First-principles data

a-Al₂O₃ (7.2 OH/nm²), Si atom (in a molecule with no bond to the surface; bonded to 3 C and Cl) of intact adsorbed SiMe3Cl, adsorbate coverage of 0.90 per nm² by HSE06 ΔSCF on r2SCAN+rVV10 geometries (remark: not checked against measurements; one small patch, and a learned potential made the glass; the surface is metastable, as it has a lower form; at best metastable, as a reacted form is lower) => shift of the silicon 2p3/2 binding energy from that of silicon bonded to 3 C and one Cl in trimethylsilyl chloride vapour -0.79 eV
(0001) surface of ruthenium with every fcc hollow occupied by one hydrogen atom, Si atom (in C9H24NO3Si, which has no bond to the surface; bonded to 3 O and C) of reacted (3-aminopropyl)triethoxysilane (turned into C9H24NO3Si (with H from the slab, with no bond to the surface)), adsorbate coverage of 0.63 per nm² by PBEsol ΔSCF on r2SCAN+rVV10 geometries (remark: not checked against measurements; other products may be lower; the hole is probably overscreened in this small cell) => core-level Si 2p3/2 binding-energy shift (relative to Si bonded to 3 O and C in gaseous APTES, after adding the adsorbate-free surface's work function) 0.73 eV
a-SiO₂ (4.1 OH/nm²), Si atom (in H3OSi; bonded to 2 H and O, and to O of the surface) of the adsorbed product of the step O-SiH2I* + H2O → O-SiH2(OH)* + HI (earlier: SiH2I2 binds at O-H and loses I as HI), adsorbate coverage of 0.69 per nm² by PBEsol ΔSCF on r2SCAN+rVV10 geometries (remark: not checked against measurements; one small patch, and a learned potential made the glass; the surface is metastable, as it has a lower form; the product may have lower forms) => EB(Si 2p3/2) − EB(Si 2p3/2, Si bonded to 2 H and 2 I in SiH₂I₂ gas) -0.21 eV